DFT results

1. MoC [P-6m2], Ga diffusion via vacancies, on C's site, paired with a vacancy of C: PBEsol on r²SCAN geometries (remark: not checked against measurements) solute–vacancy binding enthalpy at 0 K (positive when the pair is bound) 0.32 eV